DFT results

1. 2H-aluminum nitride, Ge_Al–Ge_Al pair, charge +1, spin 1/2, about Cs symmetry, nucleus: Al with 4 N at 1.87 to 1.89 Å, 3.17 Å from the atom with the most spin, mean of 2 alike: DD-PBE0 on HSE06 geometries (remark: this charge is never the stable one) ²⁷Al quadrupolar coupling constant -2.54 MHz, atomic spin population (Voronoi partitioning) 0.004 electrons
2. alpha-alumina in R-3c, Co_i center, charge +1, spin 1, about S6 symmetry, nucleus: Al with 6 O at 1.84 to 1.97 Å, 3.68 Å from the atom with the most spin, mean of 6 alike: PBEsol on HSE06 geometries (remark: the sign means little, as η is near 1) ²⁷Al quadrupolar coupling constant -2.13 MHz